Simulation summary

1. amorphous Si3N4 with 4.3 NH2 and 4.3 NH per nm², carrying the product of N-H* + Mo(NMe2)4 → N-Mo(NMe2)3* + HNMe2, reaction Mo(NMe2)3* + H2 → MoH(NMe2)2* + HNMe2, 1.16 nm² cell: optB88-vdW//r2SCAN+rVV10 (remark: not checked against measurements; its edge-sharing tetrahedra may be unusually reactive; one patch of a glass that a learned potential made; the reference surface relaxed to a lower form; the slab has a lower form) activation energy Ea referenced to the adsorbed state 1.06 eV, apparent barrier (transition state vs. separated reactants) 1.01 eV, E(separated products) − E(separated reactants), with the surface annealed 1.01 eV
2. bare Cu(111) vs. a-TiO2 (4.1 OH/nm²), initial uptake of HfCl4 after the inhibitor (dimethylamino)trimethylsilane (100 Pa; a layer with a one-molecule gap in each cell wherever it stays), precursor at 10 Pa: transition-state theory on optB88-vdW//r2SCAN+rVV10 (no better than guessing on published processes) (remark: r2SCAN+rVV10 missed its lab check on sticking probabilities; first steps on ideal surfaces, not a film's selectivity; one patch of a glass that a learned potential made; the limits are for a further step that takes 1 s or no time; this approach missed its lab check on selectivity) minimum log10 ratio of the uptake rate on Cu(111) to that on TiO2 at 150 °C -8.1, minimum log10 ratio of the uptake rate on Cu(111) to that on TiO2 at 250 °C -9.6, minimum log10 ratio of the uptake rate on Cu(111) to that on TiO2 at 350 °C -10.6, upper estimate of log10 of the uptake rate on Cu(111) relative to TiO2 at 150 °C 0.0, upper estimate of log10 of the uptake rate on Cu(111) relative to TiO2 at 250 °C 0.0, upper estimate of log10 of the uptake rate on Cu(111) relative to TiO2 at 350 °C 0.0
3. dissociative electron attachment to gas-phase ZnFI yielding ZnF⁻ + I: B2GP-PLYP-D3(BJ)//ωB97X-D3(BJ) (remark: not checked against measurements) reaction threshold energy from thermochemistry at 0 K 1.31 eV
4. the second transition state in the aqueous cleavage of the B-O bond of [B(OH)3-OSiH3]⁻ (a cluster model of borosilicate glass) by acid hydrolysis with H3O⁺, 3 further explicit waters, etchant at 1 mol/L, dissociative path; at this point: B-O forms: ωB97M-V/SMD//B3LYP-D4 IAO net charge q(B) of the central atom 0.94 e, intrinsic atomic orbital (IAO) charge of the departing oxygen -0.91 e, forming-bond B–O Wiberg index 0.27
5. amorphous InGaZnO4 of low density (5.24 g/cm³), O atom (bonded to 2 In and 1 Zn; 3.18 Å from the defect) at interstitial H (charge -1; as H on metal; nearest metals Zn at 1.6 Å, Zn at 2.6 Å, Ga at 2.7 Å, Zn at 3.1 Å and In at 3.1 Å): LAK on r2SCAN geometries (remark: such values missed their lab check; a learned potential made the glass; usually not the lowest form at this charge) NQCC C_Q for ¹⁷O -4.45 MHz
6. gas-phase reaction [Mo(OH)4]2 → 2 Mo(OH)4: CCSD(T)//PBE0-D3(BJ) (remark: not checked against measurements; a ground state's spin is unsure) ΔH_diss at 298 K 197.8 kJ mol⁻¹
7. silanol-terminated SiO2(101) in the α-cristobalite structure, αOH = 4.9 OH/nm² (single silanols only), reaction O-Mo(NtBu)2(NMe2)* + H2O → O-Mo(NtBu)2(OH)* + HNMe2 (co-reactant's ligand exchange; following O-H* + Mo(NtBu)2(NMe2)2 → O-Mo(NtBu)2(NMe2)* + HNMe2; the grafted Mo is bonded to one O of the surface), 1.63 nm² cell: r2SCAN+rVV10 length of the newly formed Mo-O bond in the product 2.01 Å, length of the newly formed H-O bond in the product 0.96 Å
8. the reaction HI* + O* → OH* + I* on Al-terminated γ-TiAl(110): rev-vdW-DF2 (remark: this method missed its lab check) ΔE‡ from the separately adsorbed reactants 0.11 eV
9. H_O in a-GaZnO (Ga:Zn = 1:2), charge 0, with H bonded to Ga at 1.58 Å, and 2.70 Å from the nearest O: DFT (r2SCAN) (remark: a learned potential made the glass) Bader atomic charge of H -0.44 e
10. monoclinic HfO2(001) on amorphous SiO2, O atom (bonded to 1 Si at 1.71 Å and 2 Hf at 2.10 to 2.12 Å; 2.1 Å from the defect's centre; 0.5 Å into the monoclinic HfO2 from the interface) at an O vacancy (charge +2; 2.6 Å into the monoclinic HfO2 from the interface) in a stack: HSE06 ΔSCF (remark: atoms' shifts narrowly missed their lab check; one small model of the interface) O 1s BE shift vs. the same atom without the defect 1.40 eV
11. the gas-phase ion-pair formation e⁻ + RuF3(NH2) → RuF3⁻ + NH2⁺ + e⁻: CCSD(T)//ωB97X-D3(BJ) (remark: not checked against measurements; a ground state's spin is unsure) reaction threshold energy from thermochemistry at 0 K 10.51 eV
12. Si(100)-2×1 fully covered by H–Si–Si–NH2 dimers with the same orientation along the row, reaction C4H9S* → C4H8 + SH* at a full inhibitor layer of butanethiol (bound by BuSH + NH2* → C4H9S* + NH3; 3.4 per nm²), 1.18 nm² cell: transition-state theory on r2SCAN+rVV10 (remark: this method missed its lab check on layers' densities and losses) Arrhenius parameter Ea for the forward rate constant at 250 °C 2.46 eV, forward Arrhenius parameter lg(A/s⁻¹) at 250 °C 14.8, log10 of the forward rate coefficient in s⁻¹ at 250 °C -8.9, log10 of the back-reaction rate constant in s⁻¹ at 250 °C -4.4, Arrhenius activation energy for product desorption into the gas phase at 250 °C 0.33 eV, log10 of the product desorption prefactor in s⁻¹ (250 °C) 15.6